{"compound": "FeCo2Pt", "space_group": "P4/mmm", "method": "PBEsol", "a [Å]": 3.631, "c-axis lattice parameter [Å]": 3.625}
{"compound": "FeCo3Ni8", "space_group": "P-31m", "method": "r2SCAN", "a [Å]": 4.274, "c-axis lattice parameter [Å]": 8.080, "density ρ [g/cm3]": 9.124, "nearest-neighbor distance averaged over all atoms [Å]": 2.462, "average bond length from Co to its 12 closest atoms [Å]": 2.469}
{"compound": "Cu2GeS3", "space_group": "Fdd2", "method": "r2SCAN", "a [Å]": 7.462, "b-axis length [Å]": 22.41, "c-axis lattice parameter [Å]": 10.48}
{"compound": "Cd2SeTe", "space_group": "Pmn21", "method": "r2SCAN", "a [Å]": 4.497, "b-axis length [Å]": 8.994, "c-axis lattice parameter [Å]": 6.316, "density ρ [g/cm3]": 5.608, "nearest-neighbor distance averaged over all atoms [Å]": 2.703, "shortest interatomic contact [Å]": 2.660}
{"compound": "HfPt2SSe5", "space_group": "P3m1", "system": "P substituting for Se (site 5 of 5), 1 in 20", "method": "r²SCAN+D3(BJ)", "a [Å]": 3.700, "c-axis lattice parameter [Å]": 16.35, "mean distance between the dopant and its 3 nearest neighbours [Å]": 2.530, "per-atom volume change ΔV/V0 [%]": -2.762}
{"compound": "Pt7Cu", "space_group": "Fm-3m", "system": "Bi incorporated on the Cu sublattice, substituted fraction x = 1/4", "method": "r2SCAN", "a [Å]": 7.870, "mean distance between the dopant and its 12 nearest neighbours [Å]": 2.871, "per-atom volume change ΔV/V0 [%]": 2.504}
{"compound": "CrNiN2", "space_group": "I-42d", "method": "PBEsol", "remark": "doubtful", "a [Å]": 4.280, "c-axis lattice parameter [Å]": 8.578}
{"compound": "TiNb2Zn6", "space_group": "P6/mmm", "method": "r2SCAN", "a [Å]": 7.298, "c-axis lattice parameter [Å]": 2.954, "density ρ [g/cm3]": 7.628, "nearest-neighbor distance averaged over all atoms [Å]": 2.566, "shortest interatomic contact [Å]": 2.426}